HSE predicts that karrooite (magnesium dititanate) in Cmcm, #63 (elements: metals) has a minimum site-exchange energy of two unlike atoms of 0.50 eV.
r²SCAN predicts that Rb2La2Ta2O9 in P4/mmm has a modulus of elasticity in shear of 36 GPa and a modulus of elasticity in tension of 93 GPa.
r²SCAN predicts that the (21-30) surface of ZrCl3 in P63/mcm (slab: large) has a r²SCAN ΔE_ads(H) of 0.37 eV, a ΔE_CO* (r2SCAN) of -0.04 eV and a ΔE(H*) − ΔE(CO*) computed with r2SCAN of 0.41 eV.
r²SCAN predicts that NaCa14Ru(O2)16 in C2/m, #12 has a mass per unit volume of 3.31 g/cm3, a formation energy with respect to competing phases of 130 meV per atom and an E_coh of 4.58 eV per atom.
r2SCAN+rVV10 gives MgCd2Te3 in P4_2/mnm, #136 a magnetic moment of 0.00 Bohr magnetons per atom.
r2SCAN+rVV10 predicts that Hf6C5As2 in R-3m, #166 has a mass per unit volume of 11.09 g/cm3, an E_coh of 7.49 eV per atom and a N(E_F) of 0.138 per eV per atom.
r²SCAN predicts that Pd6P5S7 in P1, #1 has a magnetic moment of 0.00 Bohr magnetons per atom.
r²SCAN gives LuHf2TaC4 in R-3m, #166 a B_0 of 234 GPa.
r²SCAN predicts that the (01-12) surface plane of LuSc2P3 in P-3m1, #164 has a specific surface energy of 0.85 J/m^2.
HSE gives K2Mg5B4N8 in C2/c, #15 a computed energy band gap of 3.59 eV.
r²SCAN gives Mg5Tl3 in P6_3/mcm, #193 a mass per unit volume of 6.37 g/cm3, an E_coh of 1.88 eV per atom and a N(E_F) of 0.399 per eV per atom.
r²SCAN predicts that LiCa3SiS3 in I-43m has a modulus of elasticity in shear of 32 GPa and a modulus of elasticity in tension of 80 GPa.
r2SCAN+rVV10 predicts that Mg2SI2 in P-3m1, #164 has a magnetic moment of 0.00 Bohr magnetons per atom.
HSE predicts that hafnium molybdate (HfMo2O8) in C222, #21 has a cell volume per atom of 12.8 Å^3/atom.
optB86b-vdW predicts that Ru11HIO47 in P1, #1 has a computed energy band gap of 1.29 eV.
r2SCAN+rVV10 gives the (001) surface of FrAl2SbTe2 in P-4m2 a semilocal ionisation potential IP = E_vac − E_V of 1.78 eV and a semilocal EA of 0.46 eV.
r²SCAN predicts that CaMg4O5 in R-3m, #166 has a mass per unit volume of 3.56 g/cm3, a formation energy with respect to competing phases of 64 meV per atom and an E_coh of 5.27 eV per atom.
r2SCAN+rVV10 gives the (11-21) surface plane of Sn2GeO6 in P321, #150 a specific surface energy of 1.70 J/m^2.
r²SCAN predicts that the (211) surface plane of SrIrGa4 in Pmma, #51 has a specific surface energy of 0.98 J/m^2.
r2SCAN+U gives Ag7Mn6PoF42 in P-1, #2 a maximum atomic magnetic moment μ_max of 2.47 Bohr magnetons, a saturation magnetisation μ_0M_s of 0.00 T and an energy of the lowest non-ferromagnetic order relative to the ferromagnetic state of -7 meV per magnetic atom.
HSE gives GdBi11Ge12Te36 in P3, #143 a computed energy band gap of 0.78 eV.
the study of a defect (r2SCAN, against HSE06's band edges) predicts that a chlorine interstitial in lutetium pyrogermanate (Lu2Ge2O7) in P2_1, #4 has a ΔH_f of the defect at E_F = E_VBM + E_g/2 in its most favorable growth limit of 3.97 eV and a mid-gap formation enthalpy ΔH_f of the Cl interstitial (Δμ_Cl = 0 relative to the element) of 2.77 eV.
SCAN gives alpha-Sr2VO4 in I4/mmm, #139 an E_form of -3.06 eV per atom.
r2SCAN+rVV10 gives W3SeF16 in P-1, #2 a cell volume per atom of 15.2 Å^3/atom.
r²SCAN gives Mn6Ge in P2_1/m, #11 a magnetic moment of 0.00 Bohr magnetons per atom.
HSE gives NiMnO3 in C2/m, #12 an E_form of -1.56 eV per atom.
HSE predicts that inverse spinel magnesium indium sulfide in Imma, #74 has a computed energy band gap of 2.04 eV.
r²SCAN gives V2Mo2O11 in Cc a cell volume per atom of 13.1 Å^3/atom.
r²SCAN gives Li2Mg5Ga4Te12 in P1, #1 an E_form of -0.76 eV per atom.
r²SCAN gives Zr23Al8 in P4/mmm (no spin) a cell volume per atom of 21.3 Å^3/atom.
r²SCAN gives BaTiW29Al4Ge2B32 in Cm a mass per unit volume of 13.07 g/cm3, a formation energy with respect to competing phases of 26 meV per atom, an E_coh of 7.03 eV per atom and a N(E_F) of 0.28 per eV per atom.
r²SCAN predicts that Ta2N in P-3m1 (no spin) has a cell volume per atom of 13.3 Å^3/atom.